Q: What does PBE+D3(BJ) give for MgSb₂O₆ in No. 65 (remark: doubtful: it includes the strain energy of another functional's geometry)?
A: The energy relative to the P42/mnm order is 65.08 meV/atom.

Q: What does r2SCAN meta-GGA give for the vanadium chromium oxide VCr₂O₆ in No. 113 (remark: doubtful: it includes the strain energy of another functional's geometry)?
A: The energy relative to the P42/mnm order is -3.896 meV/atom.

Q: What does DFT-LDA give for MgAs₂O₆ in No. 65 (remark: doubtful: it includes the strain energy of another functional's geometry)?
A: The energy relative to the P42/mnm order is 42.22 meV/atom.